First-principles data

| compound | symmetry | functional | remark | ΔE_mix vs. C2/m KInP and C2/m KInAs [meV/atom] |
|---|---|---|---|---|
| ordered KInAs0.75P0.25 | P1, triclinic | BEEF-vdW | doubtful: it includes the strain energy of another functional's geometry | 1.605 |